| formula | symmetry | case | method | result |
|---|---|---|---|---|
| Ta5Mo2 | - | (0001) film, about 13 Å thick ({111} on the underlying cubic axes), with V for the outermost Ta | MS0 | DOS within ~0.2 eV of EF 0.920 states/eV per atom; DOS spin polarization near EF 12.47 %; maximum atom-resolved spin moment 2.047 μB |
| Rh4Cu(110) slab | I4/m, No. 87 | film 4.2 angstroms in thickness | r2SCAN+SOC | DOS within ~0.2 eV of EF 2.130 states/eV per atom |
| Pd4BiAs3 | Imm2, No. 44 | - | DFT (PBEsol) | DOS within ~0.2 eV of EF 0.401 states/eV per atom |
| TiNb(110) slab | Pm-3m, No. 221 | film 13.7 angstroms in thickness | HSE06 hybrid DFT | DOS within ~0.2 eV of EF 1.349 states/eV per atom |